## ordered Rb₀.₇₅Na₀.₂₅I₂ (Cm, No. 8)
PBEsol results
V/N: 46.7 Å3/atom

## RhCu₂Ag₂ (C2/m, No. 12)
AM05 results
theoretical band-gap energy: 0.00 eV